Q: What does HSE06 give for ordered In0.75Al0.25As (R3m, #160) (on the lattice of In3AlP4)?
A: The calculated VBM–CBM gap is 1.41 eV.

Task: estimate the optPBE-vdW result for Li2NbPO6 (R-3) (remark: doubtful).
Answer: directionally averaged hole effective mass (harmonic mean) 2.046 m₀